Calculated properties

According to transition-state theory on ωB97M-V//r²SCAN+rVV10, (cyclopentadienyl)trimethoxohafnium adsorbed on a-SiO2 (4.1 OH/nm²) (cell footprint 1.45 nm²) (remark: not checked against measurements; one patch of a glass that a learned potential made; the slab has a lower form) has an Arrhenius activation energy for molecular desorption (250 °C) of 1.34 eV, a decadic logarithm of the molecular desorption rate constant in s⁻¹ at 150 °C of 6.1, a decadic logarithm of the molecular desorption rate constant in s⁻¹ at 250 °C of 9.2, a decadic logarithm of the molecular desorption rate constant in s⁻¹ at 350 °C of 11.2 and a decadic logarithm of the molecular desorption rate constant in s⁻¹ at 450 °C of 12.7.